DFT results

| crystal | space group | case | theory | result |
|---|---|---|---|---|
| tetragonal MgLa₂Sn₉ | P4/mmm | gallium substitutional on tin (site 3 of 4), 1 out of 18 | DFT-r2SCAN | density of states within about 0.4 eV of the Fermi level 0.465 states/eV per atom |
| triclinic KHSe₃ | P1̄ | - | DFT-PBEsol | hole mass (harmonic mean over directions) 0.542 m_e; shear modulus (Hill average) 7.43 GPa; Young's modulus (Hill average) 19.11 GPa; Poisson's ratio (Hill average) 0.286; longitudinal speed of sound in a polycrystal 2.622 km/s |